MgSc2Pb2 (P4/mbm) by LDA → calculated band gap 0.00 eV
ordered InAs0.875Sb0.125 (#121) by SOGGA → calculated band gap 0.00 eV
mercurous fluoride (#139) by r2SCAN → calculated band gap 1.99 eV
MgZrNi2 (P42/mmc) by PBEsol → calculated band gap 0.00 eV